Task: estimate the r2SCAN result for SnGe8C [R3m].
Answer: min. optical phonon freq. at Γ (imag. as negative) 42.87 cm^-1